Simulation summary

Q: What does HSE06-D3(BJ) on r2SCAN+rVV10 geometries give for a bilayer of PtSSe (S-Pt-Se from the bottom) on PtSe2 sliding from AbC AbC to AbC BcA stacking (sites lettered from the bottom, anions in capitals, strained to a common lattice) (remark: not checked against measurements)?
A: The change in the electrostatic potential step (vacuum above minus below) is 68.2 mV and the switchable 2D polarization (half the magnitude of the change in the vertical dipole per area) is 0.302 pC/m.